First-principles data

formula, system, functional, remark, "estimated residual outward kinetic energy of H after escape, for a recoil energy of 4.29 eV [eV]", "estimated residual outward kinetic energy of H after escape, for a recoil energy of 4.526 eV [eV]", "estimated residual outward kinetic energy of H after escape, for a recoil energy of 5.651 eV [eV]"
H-terminated Si(111) with an additional 5.2 H per nm², "recoil ejection of H from the surface, momentum imparted along the outward normal to the topmost atom, H, held to the surface by 1 H-Si bond, 1.15 nm² surface cell at 0 K", r2SCAN molecular dynamics, not checked against measurements, 0.00, 0.16, 1.44